| Compound | Space group | System | Theory | Remark | Seebeck coefficient at 900 K and a carrier concentration of 1e+18 cm⁻³ [μV K⁻¹] | Seebeck coefficient at 900 K and a carrier concentration of 1e+19 cm⁻³ [μV K⁻¹] | Seebeck coefficient at 900 K and a carrier concentration of 1e+20 cm⁻³ [μV K⁻¹] | Seebeck coefficient at 900 K and a carrier concentration of 1e+21 cm⁻³ [μV K⁻¹] |
|---|---|---|---|---|---|---|---|---|
| Sn2SeS3 | No. 6 | p-type carriers | HSE06 with spin–orbit coupling | - | 714 | 516 | 321 | 151 |
| SnZn2F6 | No. 162 | p-type carriers | r2SCAN with spin–orbit coupling | - | 731 | 533 | 337 | 160 |
| Ag2Al2TeSe3 | C2 | holes | HSE06 with spin–orbit coupling | - | 732 | 534 | 340 | 162 |
| CaC2O4 | Pmna | holes | r2SCAN with spin–orbit coupling | The holes are so heavy that they may hop rather than move in bands, which the calculation assumes | 789 | 591 | 392 | 188 |
| α-ditantalum carbide | No. 164 | p-type carriers | r2SCAN with spin–orbit coupling | The undoped crystal's own electrons and holes change the coefficient by 10 μV/K or more up to 10²¹ per cm³ at 300 K, up to 10²¹ at 600 K and up to 10²¹ at 900 K, and the second set's often at heavier doping and lower temperature too. Those values, of which some even have their sign reversed, hang on the overlap, and on giving electrons and holes the same relaxation time. r2SCAN can close a real gap. HSE06 gives these bands no gap | -67 | -67 | -67 | -62 |
| orthorhombic perovskite sodium trifluorozincate | - | p-type carriers | r2SCAN with spin–orbit coupling | - | 839 | 640 | 442 | 243 |
| Mg3CaO4 | No. 65 | p-type carriers | r2SCAN with spin–orbit coupling | - | 815 | 617 | 421 | 237 |
| tribarium diarsenate | No. 166 | p-type carriers | HSE06 with spin–orbit coupling | - | 848 | 650 | 452 | 255 |
| defect chalcopyrite zinc indium telluride | - | conduction-band electrons | HSE06 with spin–orbit coupling | - | -572 | -382 | -227 | -111 |
| Al2CaAs2O7 | No. 155 | p-type carriers | HSE06 with spin–orbit coupling | The holes are so heavy that they may hop rather than move in bands, which the calculation assumes | 871 | 672 | 474 | 276 |
| Bi2Te3 | C2/m | electrons | HSE06 with spin–orbit coupling | - | -43 | -67 | -124 | -43 |
| γ-SnF2 | P41212 | holes | HSE06 with spin–orbit coupling | - | 675 | 477 | 282 | 115 |